Crystal	Symmetry	System	Method	Remark	Result
Cs2SrSnGeS4	Cm	-	r2SCAN	-	calculated band gap 1.26 eV
ZrAl3-type Pd3In	I4/mmm	+1% equibiaxial strain in (001), other strain components zero	vdW-DF2	doubtful: the average over energy may be far from the value at the Fermi level itself, and can even change the other way	density of states within about 0.2 eV of the Fermi level 0.355 states/eV per atom
AgRu2Al3In	Amm2	-	PET-OMAD-S (machine-learned potential)	-	bulk modulus 143 GPa
Y2ZrCu6	P6/mmm	-	PBEsol	-	elastic constant C33 104.7 GPa; elastic constant C44 27.52 GPa; Poisson's ratio (Hill average) 0.377; longitudinal speed of sound in a polycrystal 4.352 km/s; transverse speed of sound in a polycrystal 1.935 km/s; elastic Debye temperature 254.8 K